{"compound": "HfTiN", "space_group": "Pmn21", "system": "(100) surface, 7.8 Å film", "method": "GGA-PBE", "density of electronic states g(E) within roughly 0.2 eV on either side of the Fermi level [states/eV per atom]": 0.830}
{"compound": "YNbO₄(001) surface", "space_group": "P2/c, no. 13", "system": "t_film = 8.0 Å", "method": "MACE-MPA-0 (machine-learned potential)", "surface energy σ [J m-2]": 0.82}
{"compound": "Ge5STe4", "space_group": "Cm", "system": "(010) surface, 8.3 Å film", "method": "GGA-PBE", "theoretical min. direct gap [eV]": 0.860}
{"compound": "Hf₄CN₃", "space_group": "Pm3̄m, no. 221", "method": "GGA-PBE", "cell volume per atom [Å³/atom]": 12.0}
{"compound": "MoReSn2S8", "space_group": "Pmm2", "method": "PBE+D3(BJ)", "density of electronic states g(E) within roughly 0.4 eV on either side of the Fermi level [states/eV per atom]": 0.314}
{"compound": "CaSn(010) surface", "space_group": "Cmcm, no. 63", "system": "t_film = 5.6 Å", "method": "GGA-PBEsol", "density of electronic states g(E) within roughly 0.2 eV on either side of the Fermi level [states/eV per atom]": 0.435}
{"compound": "PbSn₂O₃", "space_group": "P2₁/m, no. 11", "method": "GGA-PBEsol", "formation energy per atom [eV per atom]": -1.31}
{"compound": "AuCuSn₂(101̄0) surface", "space_group": "P3̄m1, no. 164", "system": "t_film = 11.0 Å", "method": "optB88-vdW", "remark": "doubtful: it includes the strain energy of another functional's geometry", "surface energy σ [J m-2]": 0.94}
{"compound": "MgScGaO4", "space_group": "R3m", "system": "Pb substituting for Ga, 1 in 4", "method": "HSE", "theoretical largest eigenvalue gap in the neighborhood of the Fermi level [eV]": 1.837, "theoretical HOMO-LUMO energy gap ΔE_HL [eV]": 0.454, "total magnetic moment per cell [μ_B]": 0.996, "maximum atom-resolved spin moment [μ_B]": 0.200}
{"compound": "ZrMoS₄", "space_group": "Pmmn, no. 59", "system": "2D form, number of layers: 1", "method": "LDA", "formation energy per atom [eV per atom]": -1.16}
{"compound": "SnGeSi(001) surface", "space_group": "C2/m, no. 12", "system": "d_slab = 5.3 Å, hydrogen termination", "method": "GGA-PBE", "conduction band minimum below the vacuum level [eV]": 3.43}
{"compound": "CaSiGe", "space_group": "R3m, no. 160", "method": "GGA-PBEsol", "cell volume per atom [Å³/atom]": 22.7}
{"compound": "Janus PtSSe", "space_group": "P3m1, no. 156", "system": "2D form, 2-layer", "method": "PBE+D3(BJ)", "cleavage energy [J m-2]": 0.71}
{"compound": "α-MgH₂(100) surface", "space_group": "P4₂/mnm, no. 136", "system": "t_film = 6.8 Å", "method": "PET-MAD-S 1.6+D3(BJ) (machine-learned potential)", "surface energy σ [J m-2]": 0.81}
{"compound": "wurtzite GaN", "space_group": "P63mc", "system": "(10-10) surface, 5.6 Å film", "method": "r2SCAN+rVV10", "valence band maximum below the vacuum level [eV]": 5.96, "experiment": "GaN (P63mc): ionisation energy = 7.5 eV (p-type; sum of electron affinity and band gap)"}
{"compound": "WC-type MoN", "space_group": "P6̄m2, no. 187", "method": "PET-OMat-S (machine-learned potential)", "formation energy per atom [eV per atom]": -0.40, "experiment": "MoN (phase not stated): formation enthalpy = -70 kJ/mol"}
{"compound": "chalcopyrite MgSiN₂(110) surface", "space_group": "I4̄2d, no. 122", "system": "t_film = 6.5 Å", "method": "PET-OMAD-S (machine-learned potential)", "surface energy σ [J m-2]": 2.17}
{"compound": "ordered HfS₀.₇₅Se₁.₂₅", "space_group": "Cm, no. 8", "system": "2D form, 2-layer", "method": "optB88-vdW", "remark": "doubtful", "valence band maximum below the vacuum level [eV]": 5.77}
{"compound": "ordered AlP₀.₈As₀.₂", "space_group": "Cm, no. 8", "system": "neutral V_P center (site 1 of 2), 30-atom host supercell", "method": "GGA-PBE", "total magnetic moment per cell [μ_B]": 1, "maximum atom-resolved spin moment [μ_B]": 0.057}
{"compound": "InI(001) surface", "space_group": "Cmcm, no. 63", "system": "t_film = 14.1 Å", "method": "HSE", "theoretical band gap [eV]": 2.04}
{"compound": "Ga2O3", "space_group": "R-3", "method": "PW91", "remark": "doubtful: it includes the strain energy of another functional's geometry", "formation energy per atom [eV per atom]": -1.77, "experiment": "Ga2O3 (β, monoclinic, C2/m): formation enthalpy = -1089.1 kJ/mol, or -2.2576 eV/atom"}
{"compound": "KNaGe₇(112̄0) surface", "space_group": "P3m1, no. 156", "system": "t_film = 6.3 Å", "method": "r²SCAN", "WF [eV]": 2.63}
{"compound": "epsilon-InSe", "system": "2D form, 3-layer", "method": "PBE+D3(BJ)", "conduction-band effective mass [m₀]": 0.14}
{"compound": "B1 AlN(001) surface", "system": "t_film = 6.1 Å", "method": "rVV10", "conduction band minimum below the vacuum level [eV]": 2.17, "experiment": "AlN (P63mc): electron affinity = 1.9 eV"}